crystal & space group & system & functional & V/N [Å3/atom] \\
\hline
AuCuSn₈ & C222 & +1% biaxial strain in the (001) plane & SevenNet-l3i5 (machine-learned potential) & 26 \\
CsRbSnCl₆ & F4̄3m & - & SevenNet-l3i5 (machine-learned potential) & 33 \\